W3MoS5Te3 (No. 1), P replacing S (site 4 of 5), 1 in 10; PET-MAD-S 1.6+D3(BJ) (machine-learned potential); substitution energy: 1.01 eV
Ta2WSe4Te2 (No. 156); HSE12 (remark: doubtful: the cell's symmetry or starting geometry may have kept it from a lower structure); density of states within about 0.4 eV of the Fermi level: 0.421 states/eV per atom